First-principles data

| crystal | symmetry | system | theory | remark | result |
|---|---|---|---|---|---|
| orthorhombic Gd3AlO6 | Cmc21 | at 300 K | r²SCAN | - | heat-carrier mean free path (median) 59 nm; thermal-conductivity-weighted median phonon group velocity 2.8 km s⁻¹; median τ of heat-carrying phonons 18 ps |
| monoclinic SrLaCuGaO5 | Cm | - | r²SCAN | - | average phonon frequency of the Sr atoms 145 cm-1; average phonon frequency of the La atoms 125 cm-1; average phonon frequency of the Cu atoms 229 cm-1; average phonon frequency of the Ga atoms 247 cm-1; average phonon frequency of the O atoms 381 cm-1 |
| orthorhombic SrAg2O3 | Pmmn | - | r²SCAN | has imaginary modes | frequency of the most unstable phonon mode -282 cm-1 |
| Zn3(BO3)2 | P-1 | holes | r2SCAN + SOC | - | thermopower S with 1e+18 carriers/cm³ at 600 K 745 μV K⁻¹; thermopower S with 1e+19 carriers/cm³ at 600 K 546 μV K⁻¹; thermopower S with 1e+20 carriers/cm³ at 600 K 348 μV K⁻¹; thermopower S with 1e+21 carriers/cm³ at 600 K 149 μV K⁻¹ |